First-principles data

## pyrochlore Ca2Ta2O7
DFT-LDA results
remark: doubtful: it includes the strain energy of another functional's geometry
enthalpy of formation: -3.39 eV per atom

## ordered AlTe0.25Se0.25S0.5 in P3m1, germanium incorporated on the aluminum sublattice (site 3 of 4), 1 out of 16
r2SCAN+rVV10 results
theoretical largest Eg near the Fermi energy: 0.808 eV
theoretical energy gap between occupied and unoccupied states: 0.000 eV